First-principles data

[r²SCAN+rVV10] SrLa2Te4 in No. 122: area-averaged γ of the equilibrium crystal shape (ECS) = 0.66 J/m^2, fractional area of the dominant set of symmetry-equivalent faces on the Wulff polyhedron = 33 %, particle flatness (Wulff model) = 1, degree of elongation of the equilibrium particle shape = 1.03, sphericity of the Wulff shape = 0.97, E_f of a 5 nm nanoparticle = -1.762 eV/atom
[r²SCAN+rVV10] Li2MoTe2 in No. 167: ρ_calc = 4.99 g/cc, E_hull (compound itself excluded from the hull) = 110 meV/atom, cohesive energy = 3.56 eV/atom
[HSE] Ag2HgGeTe3S in Cm: calculated band gap = 0.8 eV
[r²SCAN] YIr2Si2 in I4/mmm: net spin moment = 0.0 μB per atom
[r²SCAN] (001) Co2NiPt3 surface in No. 12: work function = 5.0 eV
[r²SCAN+rVV10] KNbSe2 in No. 160: net spin moment = 0.0 μB per atom
[PBE0] Cs2KYH6 in Fm-3m: calculated band gap = 4.6 eV
[GGA-PBEsol] WNi12Ge3 in No. 229: heat of formation = -0.3 eV/atom
[the study of doping limits (r²SCAN+rVV10, against HSE06's band edges)] Mg3TeSe2 in No. 71: p-type dopability limit above the valence band edge = -0.31 eV, n-type Fermi-level pinning position below the conduction band edge = -0.47 eV, larger of the doping-limit offsets EC − E_lim(n) and E_lim(p) − EV = -0.31 eV
[r²SCAN] Ca6Nb21C26 in No. 225: heat of formation = -0.4 eV/atom
[r²SCAN] (001) Sc5Hg2B8 surface in No. 71: work function = 4.4 eV
[r²SCAN] CuHg2GaS4 in No. 121: mean atomic volume = 22 Å³ per atom
[r²SCAN] (100) Ca3Mo2O9 surface in No. 62: specific surface energy = 0.5 J/m^2
[HSE] Ba2PtSe in No. 166: calculated band gap = 2.1 eV
[r²SCAN] Zr19Te20 in No. 194: mean atomic volume = 25 Å³ per atom
[r²SCAN+rVV10] GaSnF7 in P21: incompressibility = 40 GPa